At the PBEsol level, hexagonal Co-Al compound CoAl3 (#194) shows a mean density of states in a window of roughly ±0.2 eV centred on EF of 0.203 states/eV per atom, a Hill-averaged shear modulus GH of 69.41 GPa, a VRH Young's modulus of 178.0 GPa, a C11 of 240.2 GPa, a C12 of 138.6 GPa and a C13 of 42.38 GPa. At the r²SCAN level, cubic Y-Zr-Al compound YZrAl4 (#216) shows a mean density of states in a window of roughly ±0.2 eV centred on EF of 0.333 states/eV per atom. According to PBEsol, hexagonal Zr3CN2 (#189) has a mean density of states in a window of roughly ±0.2 eV centred on EF of 0.636 states/eV per atom, a Hill-averaged shear modulus GH of 93.31 GPa, a VRH Young's modulus of 246.0 GPa, a C11 of 413.2 GPa, a C12 of 135.3 GPa and a C13 of 85.49 GPa. At the TPSS level, orthorhombic Rh-Al compound RhAl3 (#63) shows a mean density of states in a window of roughly ±0.2 eV centred on EF of 0.369 states/eV per atom. At the HSE06 level, orthorhombic hafnium tantalum titanium nitride (HfTaTi2N4) (#65) (remark: doubtful: the k-mesh, or the interpolation on it, may be too coarse) shows a mean density of states in a window of roughly ±0.2 eV centred on EF of 0.378 states/eV per atom. According to BLYP, cubic potassium bismuth ruthenium oxide (K2BiRuO6) (#225) has a mean density of states in a window of roughly ±0.2 eV centred on EF of 0.582 states/eV per atom, a DOS spin polarization near EF of 57.72 % and a maximum local spin moment of 0.509 μ_B. At the rev-vdW-DF2 level, tetragonal iron cobalt sulfide (FeCoS2) (#115) (at the lattice parameters of MnCoS2) shows a mean density of states in a window of roughly ±0.2 eV centred on EF of 0.481 states/eV per atom and a Fermi-surface average of vF of 3.437 10⁵ m/s. According to PBEsol, CaIr2SiP (I4mm) (on the lattice of CaCo2SiP) has a mean density of states in a window of roughly ±0.2 eV centred on EF of 0.324 states/eV per atom, an intraband plasma frequency ωp (isotropic average) of 4.628 eV, a Drude plasma frequency for light polarized in the basal plane of 4.091 eV, an ωp ∥ c of 5.549 eV, a mean ρ0 × λ over crystal directions of 14.76 10⁻¹⁶ Ω m² and a basal-plane ρλ of 17.98 10⁻¹⁶ Ω m². According to HISS, hexagonal vanadium molybdenum nitride (VMo3N4) (#187) ([0001], [1-100] shear strain component = +1.2%) has a mean density of states in a window of roughly ±0.2 eV centred on EF of 0.266 states/eV per atom. According to HSE12s, Mo4Rh (R-3m) has a mean density of states in a window of roughly ±0.2 eV centred on EF of 0.849 states/eV per atom. At the r²SCAN level, Sr2CuSi (Amm2) shows a mean density of states in a window of roughly ±0.2 eV centred on EF of 0.555 states/eV per atom, a Fermi-surface average of vF of 3.562 10⁵ m/s, an intraband plasma frequency ωp (isotropic average) of 2.882 eV and a mean ρ0 × λ over crystal directions of 24.43 10⁻¹⁶ Ω m². According to LAK, LaRuRhP2 (I-4m2) has a mean density of states in a window of roughly ±0.2 eV centred on EF of 0.373 states/eV per atom.